Al2 Pd1 in Fm3̄m, No. 225 was studied in LDA (remark: doubtful: it includes the strain energy of another functional's geometry), where its formation energy from the elements equals -0.64 eV/atom.
Within PBE, ordered Hf₀.₅Zr₀.₅O₂ in P2₁/m, No. 11 (remark: doubtful: it includes the strain energy of another functional's geometry) is found to have a formation energy from the elements of -3.40 eV/atom.
Al4 Cu1 Ru1 in R3̄m, No. 166 was studied in PBE (remark: doubtful: it includes the strain energy of another functional's geometry), where its formation energy from the elements equals -0.26 eV/atom.
Within PBEsol, Co3 Rh3 Ru2 in P3m1, No. 156 is found to have a formation energy from the elements of 0.09 eV/atom.
Mg1 O10 Sn4 Zn1 in Amm2, No. 38 was studied in MACE-MPA-0 (machine-learned potential), where its formation energy from the elements equals -1.88 eV/atom.
MgScGaO4 in R3m was studied in PBE (remark: doubtful: it includes the strain energy of another functional's geometry), where its formation energy from the elements equals -2.71 eV/atom.
Within PET-OMat-S (machine-learned potential), C2 Hf1 Si1 in P6₃mc, No. 186 is found to have a formation energy from the elements of -0.07 eV/atom.
Al1 Ga2 O6 Ti1 in R3, No. 146 was studied in SevenNet-l3i5 (machine-learned potential), where its formation energy from the elements equals -2.33 eV/atom.
Within PBEsol, ordered In₀.₅Ga₀.₅Bi in P4̄m2, No. 115 is found to have a formation energy from the elements of 0.03 eV/atom.
Within PBEsol, Cd2 Mg2 Se1 Te3 in C2, No. 5 is found to have a formation energy from the elements of -0.66 eV/atom.
Ca3 Mg1 Te8 in R3̄, No. 148 was studied in r2SCAN, where its formation energy from the elements equals -1.08 eV/atom.
CdZnTe2 in P3m1 was studied in PBE+D4, where its formation energy from the elements equals -0.38 eV/atom.
Within rev-vdW-DF2, Bi1 Sb1 Se1 Te2 in P2/m, No. 10 is found to have a formation energy from the elements of -0.24 eV/atom.
ordered CdI₁.₅Cl₀.₅ in R3̄m, No. 166 was studied in MS2 (remark: doubtful: it includes the strain energy of another functional's geometry), where its formation energy from the elements equals -0.79 eV/atom.
Ir1 O10 Ru1 W2 in Cm, No. 8 was studied in r2SCAN (remark: doubtful: it includes the strain energy of another functional's geometry), where its formation energy from the elements equals -1.59 eV/atom.
As measured, H2 Li1 N1 (I-4) has a formation enthalpy of -179.6 kJ/mol. H2 Li1 N1 in Fddd, No. 70 was studied in r2SCAN, where its formation energy from the elements equals -0.56 eV/atom.
Within MACE-MPA-0 (machine-learned potential), PdNiGe2 in Pmn21 is found to have a formation energy from the elements of -0.34 eV/atom.
Within vdW-DF-C09, Ga2 Zr1 in Cmmm, No. 65 (remark: doubtful: it includes the strain energy of another functional's geometry) is found to have a formation energy from the elements of -0.61 eV/atom.
Al1 As2 Ga4 In1 P4 in Cm, No. 8 was studied in PBEsol, where its formation energy from the elements equals -0.36 eV/atom.
Within PBE, Ge1 Mo1 in P6/mmm, No. 191 is found to have a formation energy from the elements of 0.05 eV/atom.
N3 Sc1 Ti2 in Immm, No. 71 was studied in TPSS (remark: doubtful: it includes the strain energy of another functional's geometry), where its formation energy from the elements equals -1.86 eV/atom.
Within MACE-MPA-0+D3(BJ) (machine-learned potential), a sheet of Bi4SSeTe4 in C2/m (1 layer) is found to have a formation energy from the elements of -0.26 eV/atom.
Within MACE-MPA-0 (machine-learned potential), Hf8 Lu1 Y3 Zr4 in P6̄m2, No. 187 is found to have a formation energy from the elements of 0.08 eV/atom.
Within r2SCAN, ordered LiMg₀.₂₅Hg₀.₇₅ in Im3̄m, No. 229 is found to have a formation energy from the elements of -0.30 eV/atom.